First-principles data

ωB97M-V//r2SCAN+rVV10 predicts that the reaction Hf(NMe2)4 → HfC8H24N4(H)* (in which the surface's O-H bond parts, with what it took from the surface in brackets; Hf(NMe2)4 = tetrakis(dimethylamido)hafnium) at a full inhibitor layer of imidazole (bound by imidazole + OH* → C3H3N2* + H2O; 3.3 per nm²) on amorphous HfO₂ film surface with an areal OH density of 6.7/nm² (cell footprint 1.19 nm²) (remark: not checked against measurements; from a constrained structure, not a true saddle; one patch of a glass that a learned potential made; the true top may be higher) has a transition-state energy referenced to the reactants at infinite separation of -1.26 eV. optB88-vdW//r2SCAN+rVV10 gives the reaction [C3H5O]* + Ru(tmm)(CO)3 → [C3H5O]Ru(tmm)(CO)2* + CO (Ru(tmm)(CO)3 = tricarbonyl(trimethylenemethane)ruthenium) at a full inhibitor layer of acetone (bound by acetone → C3H5O* + ½ H2; 3.4 per nm²) on bare (100) face of TiN (cell footprint 1.78 nm²) (remark: not checked against measurements; a higher saddle may lie on the way; from a constrained structure, not a true saddle; the constraint may raise the top; the true top may be higher) a transition-state energy referenced to the reactants at infinite separation of 2.12 eV. optB88-vdW//r2SCAN+rVV10 predicts that the reaction Ru(EtCp)2 → Ru(EtCp)* + EtCp* (Ru(EtCp)2 = bis(ethylcyclopentadienyl)ruthenium) at a full inhibitor layer of aniline (bound by aniline → C6H6N* + ½ H2; 3.3 per nm²) on clean Ru(10-10) (cell footprint 0.92 nm²) (remark: not checked against measurements; from a constrained structure, not a true saddle; its electronic state is in doubt; r2SCAN+rVV10's magnetism here may be an artefact; the inhibitors move aside, over an unknown barrier) has a transition-state energy referenced to the reactants at infinite separation of 4.55 eV and an inhibitor-induced shift in transition-state energy (inhibited minus uninhibited surface, each at its best site) of 7.30 eV. r2SCAN+rVV10 predicts that the reaction AlEt3 → AlEt2* + Et* (AlEt3 = triethylaluminium) at a full inhibitor layer of butanethiol (bound by BuSH → C4H9S* + ½ H2; 6.1 per nm²) on clean Cu(111) (cell footprint 1.48 nm²) (remark: not checked against measurements; a higher saddle may lie on the way; a surface atom is drawn up, over an unknown barrier; an inhibitor lifts off the surface, over an unknown barrier; includes a rearrangement of the surface; the inhibitors move aside, over an unknown barrier; the top may be a constrained point on the way into the layer) has a transition-state energy referenced to the reactants at infinite separation of 2.35 eV and an inhibitor-induced shift in transition-state energy (inhibited minus uninhibited surface, each at its best site) of 3.65 eV.